First-principles data

HSE predicts that Ge$_2$SeTe(010) (Cm) (d$_{slab}$ = 8.1 Å) has a computed band-gap energy of 1.2 eV. r²SCAN gives the (100) surface of Sr5Se4Te (I4/m) (19.9 Å film) a conduction band minimum below the vacuum level of 2.2 eV. r2SCAN+SOC gives the (100) facet of ErIr2Si2 (I4/mmm, tetragonal) (4.0 Å thick) a computed band-gap energy of 0.0 eV. HSE predicts that CsTiSeS$_2$(110) (P-1) (d$_{slab}$ = 13.7 Å) has a computed band-gap energy of 1.2 eV. HSE gives anti-B-sesquioxide-type Mg$_3$N$_2$ a computed band-gap energy of 2.7 eV. When Mg3N2 (anti-bixbyite, Ia-3) is measured, the band gap is 2.8 eV. r2SCAN+D3(BJ) gives Sb$_2$Ga$_2$STe$_4$Se (Cm) a mean bond length at the Se site for 2-fold coordination of 2.540 angstrom and a mean bond length at the Te site for 2-fold coordination of 2.841 angstrom. HSE06+D3 predicts that a 2D form of LaFAt$_2$ (R3m) (2L) has a mean NN distance of 2.948 angstrom, a distance between the outermost atomic planes of 12.95 angstrom and an average layer-to-layer distance of 8.303 angstrom. GGA-PBEsol gives Lu$_2$Si$_2$O$_7$(010) (P2$_1$/c) (d$_{slab}$ = 10.6 Å) a conduction band minimum below the vacuum level of 2.8 eV. rVV10 gives Bi substituting for Te in ZrNbSe2Te2 (P2/m) (1 in 8) a density of electronic states g(E) within roughly 0.4 eV on either side of the Fermi level of 0.605 states/eV per atom. HSE gives a neutral S$_{i}$ center in Cd$_5$ZnSTe$_5$ (Pmm2) (simulation box of 24 atoms) a max. displacement of host atoms of 0.733 angstrom. r2SCAN+SOC predicts that CsLuTe2 (R-3m) has a computed smallest direct gap of 2.049 eV. HSE gives Al substituting for Ge (next to 2 Ni, 2 Pt and 6 Ti) in Ti3Pt2NiGe3 (Imm2) (1 in 12) a computed widest band gap in the vicinity of the Fermi level of 0.882 eV and a computed highest occupied to lowest unoccupied eigenvalue gap of 0.000 eV.